{"formula": "rutile-type TiO2 with 2 Y and 1 W substituted on the Ti sublattice per 16-formula-unit cell", "case": "lowest arrangement found, stress-free, space group P1, the ideal rutile cell's axes a ≤ b", "xc": "GGA-PBEsol", "remark": "not checked against measurements; the rutile cell can't hold a distortion that may lower it", "lattice constant a [Å]": 4.637, "lattice constant b [Å]": 4.657, "lattice constant c [Å]": 3.033, "volume per formula unit [Å³]": 32.75, "largest deviation of a cell angle from 90° [degrees]": 1.0}